Simulation summary

A (100) slab of SrNi2Sb2 in P4/nmm, No. 129 (thickness t = 6.7 Å) was studied in LDA, where its calculated band gap equals 0.00 eV.

La2Zn2Al3 in Cmcm, No. 63 was studied in SevenNet-0 (machine-learned potential), where its formation energy equals -0.44 eV/atom.

Within PBEsol, HfPtSi2 in Pmn21, No. 31 is found to have a formation energy of -0.71 eV/atom.

Within HSE06, a (100) slab of Cs5AuBr4 in I4/mmm, No. 139 (thickness t = 10.2 Å) is found to have a surface energy of 0.16 J/m2.

A neutral S vacancy (site 2 of 3) in CdZn5S3Se3 in R3, No. 146 (periodic cell with 24 atoms) was studied in HSE06, where its calculated widest gap near the Fermi level equals 2.332 eV and its calculated gap between filled and empty levels equals 2.332 eV.

Within SOGGA, neutral H in an interstitial position in Nb14RuPt in Cmmm, No. 65 (32-atom simulation cell, with respect to the elemental phases) (remark: doubtful: it includes the strain energy of another functional's geometry) is found to have a formation energy of -0.60 eV.

I substituting for S (site 2 of 3) in Re2S3Te in P-1 (1 in 18) was studied in LDA (remark: doubtful: it includes the strain energy of another functional's geometry), where its substitution energy equals 2.12 eV.

Within BEEF-vdW, the (11-20) surface of RuAgCu2 in P3m1 (6.6 Å film) is found to have a work function of 4.60 eV.

Nb on the Hf site in Hf3Zn3N in Fd-3m, No. 227 (1 in every 12 substituted) was studied in WC, where its density of states within about 0.4 eV of the Fermi level equals 0.579 states/eV per atom.

BaCa3Co2Na2N2 in Fmmm, No. 69 was studied in AM05 (remark: doubtful: it includes the strain energy of another functional's geometry), where its energy of mixing from Ba2CoNaN and Ca2CoNaN in the P4/mmm structure equals 31.60 meV/atom.

Within PBEsol, a thin (110)-oriented layer of Co2AlSi (~8 Å thick, indexed on the ordered crystal's axes, outermost Al replaced by In) is found to have a work function of 4.71 eV.

A neutral Al vacancy (site 6 of 9) in Ni2Ag2Cu2Al9 in P3m1, No. 156 (45-atom simulation cell, with respect to the elemental phases) was studied in r2SCAN, where its formation energy equals 1.63 eV.

MgGeP2 in I-42d, No. 122 was studied in HSE06, where its calculated widest gap near the Fermi level equals 2.117 eV and its calculated gap between filled and empty levels equals 2.117 eV. Experimentally, MgGeP2 (sphalerite, F-43m) has a band gap of 2.0 eV.

The (010) surface of MgCd3S2Te2 in Cm (8.7 Å film) was studied in PBEsol, where its surface energy equals 0.34 J/m2.

Within MACE-MPA-0 (machine-learned potential), a (001) slab of Ti3In in Pmmn, No. 59 (thickness t = 10.5 Å) is found to have a surface energy of 1.41 J/m2.

A (11-20) slab of KTlO2 in R-3m, No. 166 (thickness t = 8.6 Å) was studied in LAK, where its ionization energy equals 4.76 eV.